DFT results

We ran r2SCAN meta-GGA on Pca2_1 Hf0.5Zr0.5O2:(Al,Ga) with 3.12% Al and 3.12% Ga on the cation sublattice and 1.56% charge-compensating V_O on the O sublattice (fully relaxed (zero stress), one Hf15Zr15AlGaO63 SQS realization, single ferroelectric domain, Voigt axes 1 ∥ long lattice vector and 3 ∥ P counted from fluorite) (remark: not checked against measurements) and found that its piezoelectric tensor component e33 is -1.20 C m⁻², its piezoelectric tensor component e31 is -1.90 C m⁻², its piezoelectric tensor component e32 is -1.58 C m⁻², its piezoelectric tensor component e15 is -0.31 C m⁻² and its piezoelectric tensor component e24 is 0.98 C m⁻².
We ran r²SCAN+rVV10 on polar orthorhombic (Pca21) ZrO2 with Ce on 25% of the cation sites (fully relaxed (zero stress), one Zr24Ce8O64 SQS realization, single ferroelectric domain, Voigt axes 1 ∥ long lattice vector and 3 ∥ P counted from fluorite) (remark: not checked against measurements; the polar phase is strongly distorted; functionals disagree widely) and found that its piezoelectric tensor component e33 is -0.94 C m⁻².
When wurtzite ZnO with 25% Cd on the cation sublattice (fully relaxed, single Zn36Cd12O48 SQS, single domain) is calculated with DFT (PBEsol) (remark: not checked against measurements; the gap is narrow, which makes responses unsure), the piezoelectric tensor component e33 is 1.36 C m⁻², the piezoelectric tensor component e31 is -0.65 C m⁻², the piezoelectric tensor component e15 is -0.51 C m⁻² and the effective e31 of a clamped film is -1.44 C m⁻².
We ran r2SCAN meta-GGA on wz-Al0.75Sc0.25N with Ge and compensating vacancies on 6.25% and 2.08% of the cation lattice sites, respectively (fully relaxed, single Al32Sc12Ge3N48 SQS, single domain) (remark: not checked against measurements) and found that its piezoelectric tensor component e33 is 2.08 C m⁻², its piezoelectric tensor component e31 is -0.55 C m⁻², its piezoelectric tensor component e15 is -0.27 C m⁻² and its effective e31 of a clamped film is -1.52 C m⁻².
When wurtzite-type AlN (stress-free, single domain) is calculated with r²SCAN+rVV10, the piezoelectric tensor component e33 is 1.51 C m⁻², the piezoelectric tensor component e31 is -0.60 C m⁻², the piezoelectric tensor component e15 is -0.32 C m⁻² and the effective e31 of a clamped film is -1.02 C m⁻².
We ran DFT (PBEsol) on polar orthorhombic (Pca21) Hf0.5Zr0.5O2 with Ti on 6.25% of the cation sites (film orientation (111), biaxial strain 0%, alloy model: one Hf15Zr15Ti2O64 SQS, domain state: single, tensor axes: 1 = long axis, 3 = P direction from the fluorite reference) (remark: not checked against measurements) and found that its piezoelectric tensor component e33 is -1.70 C m⁻², its piezoelectric tensor component e31 is -2.27 C m⁻², its piezoelectric tensor component e32 is -1.95 C m⁻², its piezoelectric tensor component e15 is -0.43 C m⁻² and its piezoelectric tensor component e24 is 0.73 C m⁻².
When Sr,Ta-codoped polar orthorhombic ZrO2 (Pca2₁) with 3.12% Sr and 6.25% Ta on the cation sites (fully relaxed (zero stress), one Zr29Ta2SrO64 SQS realization, single ferroelectric domain, Voigt axes 1 ∥ long lattice vector and 3 ∥ P counted from fluorite) is calculated with r²SCAN+rVV10 (remark: not checked against measurements), the piezoelectric tensor component e33 is -1.67 C m⁻², the piezoelectric tensor component e31 is -1.83 C m⁻², the piezoelectric tensor component e32 is -1.87 C m⁻², the piezoelectric tensor component e15 is -0.24 C m⁻² and the piezoelectric tensor component e24 is 0.78 C m⁻².
When polar orthorhombic (Pca21) Hf0.5Zr0.5O2 with Al on 3.12% of the cation sites, Y on 3.12% of the cation sites and compensating vacancies on 1.56% of the O sites (stress-free, one quasi-random Hf15Zr15AlYO63 cell, single domain, axis 1 the long one and 3 along the polarization as counted from fluorite) is calculated with HSE06 hybrid DFT (remark: not checked against measurements), the piezoelectric tensor component e33 is -1.36 C m⁻², the piezoelectric tensor component e31 is -2.00 C m⁻², the piezoelectric tensor component e32 is -1.51 C m⁻², the piezoelectric tensor component e15 is -0.29 C m⁻² and the piezoelectric tensor component e24 is 0.64 C m⁻².
When wurtzite Ga0.75Sc0.25N with 12.5% Y on the cation sublattice (fully relaxed, single Ga30Sc12Y6N48 SQS, single domain) is calculated with r²SCAN+rVV10 (remark: not checked against measurements), the piezoelectric tensor component e33 is 2.24 C m⁻², the piezoelectric tensor component e31 is -0.63 C m⁻², the piezoelectric tensor component e15 is -0.26 C m⁻² and the effective e31 of a clamped film is -2.00 C m⁻².
We ran r²SCAN+rVV10 on Ca/Hf co-substituted wurtzite AlN with cation-site fractions of 8.33% Ca and 8.33% Hf ((0001) film, equibiaxial strain +3%, one SQS realization (Al40Ca4Hf4N48), single polarization domain) (remark: not checked against measurements) and found that its piezoelectric tensor component e33 is 2.52 C m⁻², its piezoelectric tensor component e31 is -0.50 C m⁻², its piezoelectric tensor component e15 is -0.14 C m⁻² and its effective e31 of a clamped film is -1.79 C m⁻².
We ran DFT-LDA on wurtzite AlN with 25% Lu on the cation sublattice (fully relaxed, single Al36Lu12N48 SQS, single domain) (remark: not checked against measurements) and found that its piezoelectric tensor component e33 is 2.18 C m⁻², its piezoelectric tensor component e31 is -0.76 C m⁻², its piezoelectric tensor component e15 is -0.34 C m⁻² and its effective e31 of a clamped film is -1.90 C m⁻².
When wurtzite AlN with Lu on 8.33% of the cation sites ((0001) film at +3% biaxial strain, one quasi-random Al44Lu4N48 cell, single domain) is calculated with r2SCAN meta-GGA (remark: not checked against measurements), the piezoelectric tensor component e33 is 2.33 C m⁻², the piezoelectric tensor component e31 is -0.47 C m⁻², the piezoelectric tensor component e15 is -0.09 C m⁻² and the effective e31 of a clamped film is -1.46 C m⁻².
We ran r2SCAN meta-GGA on wurtzite GaN with 8.33% La on the cation sublattice ((0001) film, equibiaxial strain +3%, one SQS realization (Ga44La4N48), single polarization domain) (remark: not checked against measurements) and found that its piezoelectric tensor component e33 is 1.22 C m⁻², its piezoelectric tensor component e31 is -0.16 C m⁻², its piezoelectric tensor component e15 is -0.15 C m⁻² and its effective e31 of a clamped film is -0.52 C m⁻².
We ran r2SCAN meta-GGA on polar orthorhombic (Pca21) Hf0.5Zr0.5O2 with Al on 6.25% of the cation sites, Ce on 3.12% of the cation sites and compensating vacancies on 1.56% of the O sites (stress-free, one quasi-random Zr15Hf14Al2CeO63 cell, single domain, axis 1 the long one and 3 along the polarization as counted from fluorite) (remark: not checked against measurements) and found that its piezoelectric tensor component e33 is -1.55 C m⁻², its piezoelectric tensor component e31 is -1.70 C m⁻², its piezoelectric tensor component e32 is -1.54 C m⁻², its piezoelectric tensor component e15 is -0.26 C m⁻² and its piezoelectric tensor component e24 is 0.72 C m⁻².
We ran r²SCAN+rVV10 on wurtzite AlN with 16.7% Y on the cation sublattice ((0001) film, equibiaxial strain -1%, one SQS realization (Al40Y8N48), single polarization domain) (remark: not checked against measurements) and found that its piezoelectric tensor component e33 is 1.59 C m⁻², its piezoelectric tensor component e31 is -0.79 C m⁻², its piezoelectric tensor component e15 is -0.48 C m⁻² and its effective e31 of a clamped film is -1.42 C m⁻².
We ran DFT-LDA on Pca2_1 HfO2:(La,Ce) with 6.25% La and 3.12% Ce on the cation sublattice and 1.56% charge-compensating V_O on the O sublattice (fully relaxed (zero stress), one Hf29La2CeO63 SQS realization, single ferroelectric domain, Voigt axes 1 ∥ long lattice vector and 3 ∥ P counted from fluorite) (remark: not checked against measurements) and found that its piezoelectric tensor component e33 is -1.49 C m⁻², its piezoelectric tensor component e31 is -0.97 C m⁻², its piezoelectric tensor component e32 is -1.27 C m⁻², its piezoelectric tensor component e15 is -0.10 C m⁻² and its piezoelectric tensor component e24 is 0.70 C m⁻².
When Be/Si co-substituted wurtzite AlN with cation-site fractions of 12.5% Be and 12.5% Si (fully relaxed, single Al36Be6Si6N48 SQS, single domain) is calculated with DFT (PBEsol) (remark: not checked against measurements), the piezoelectric tensor component e33 is 1.40 C m⁻², the piezoelectric tensor component e31 is -0.56 C m⁻², the piezoelectric tensor component e15 is -0.30 C m⁻² and the effective e31 of a clamped film is -0.98 C m⁻².
When polar orthorhombic (Pca21) Hf0.5Zr0.5O2 ((101) film at +3% biaxial strain, one quasi-random Hf16Zr16O64 cell, single domain, axis 1 the long one and 3 along the polarization as counted from fluorite) is calculated with DFT-LDA (remark: not checked against measurements; functionals disagree widely), the piezoelectric tensor component e33 is -1.86 C m⁻².
We ran r²SCAN+rVV10 on wurtzite ZnO with 4.17% Cd on the cation sublattice (fully relaxed, single Zn46Cd2O48 SQS, single domain) (remark: not checked against measurements) and found that its piezoelectric tensor component e33 is 1.34 C m⁻², its piezoelectric tensor component e31 is -0.67 C m⁻², its piezoelectric tensor component e15 is -0.53 C m⁻² and its effective e31 of a clamped film is -1.41 C m⁻².
When polar orthorhombic (Pca21) HfO2 with La on 6.25% of the cation sites and F on 3.12% of the anion sites (stress-free, one quasi-random Hf30La2O62F2 cell, single domain, axis 1 the long one and 3 along the polarization as counted from fluorite) is calculated with DFT (PBEsol) (remark: not checked against measurements), the piezoelectric tensor component e33 is -1.36 C m⁻², the piezoelectric tensor component e31 is -1.63 C m⁻², the piezoelectric tensor component e32 is -1.26 C m⁻², the piezoelectric tensor component e15 is -0.25 C m⁻² and the piezoelectric tensor component e24 is 0.72 C m⁻².
When polar Pca2₁ Hf0.5Zr0.5O2 containing Ga on 6.25% of cation sites together with compensating O-site vacancies on 1.56% of O sites (film orientation (001), biaxial strain -2%, alloy model: one Hf15Zr15Ga2O63 SQS, domain state: single, tensor axes: 1 = long axis, 3 = P direction from the fluorite reference) is calculated with r2SCAN meta-GGA (remark: not checked against measurements), the piezoelectric tensor component e33 is -0.36 C m⁻², the piezoelectric tensor component e31 is -0.71 C m⁻², the piezoelectric tensor component e32 is -1.60 C m⁻², the piezoelectric tensor component e15 is -0.01 C m⁻² and the piezoelectric tensor component e24 is 0.97 C m⁻².
When wurtzite GaN with Zn on 4.17% of the cation sites and Ti on 4.17% of the cation sites (stress-free, one quasi-random Ga44Zn2Ti2N48 cell, single domain) is calculated with r²SCAN+rVV10 (remark: not checked against measurements), the piezoelectric tensor component e33 is 0.81 C m⁻², the piezoelectric tensor component e31 is -0.42 C m⁻², the piezoelectric tensor component e15 is -0.28 C m⁻² and the effective e31 of a clamped film is -0.64 C m⁻².
We ran r²SCAN+rVV10 on wz-Zn0.67Mg0.33O with Hf and compensating vacancies on 2.08% and 2.08% of the cation lattice sites, respectively (fully relaxed, single Zn30Mg16HfO48 SQS, single domain) (remark: not checked against measurements) and found that its piezoelectric tensor component e33 is 1.93 C m⁻², its piezoelectric tensor component e31 is -0.60 C m⁻², its piezoelectric tensor component e15 is -0.41 C m⁻² and its effective e31 of a clamped film is -2.12 C m⁻².
When wurtzite GaN with Li on 8.33% of the cation sites and Si on 16.7% of the cation sites (stress-free, one quasi-random Ga36Si8Li4N48 cell, single domain) is calculated with r2SCAN meta-GGA (remark: not checked against measurements), the piezoelectric tensor component e33 is 0.73 C m⁻², the piezoelectric tensor component e31 is -0.34 C m⁻², the piezoelectric tensor component e15 is -0.25 C m⁻² and the effective e31 of a clamped film is -0.51 C m⁻².